Calculated properties

formula; method; nearest-neighbor Os distance at the step foot [Å]; q_Bader at the step foot [e]; absolute Hirshfeld spin magnetic moment at the base of the step [μB]
isolated Ir adatom at the A-type step (square microfacet) of Os(0001); r2SCAN+rVV10; 2.54; -0.33; 0.00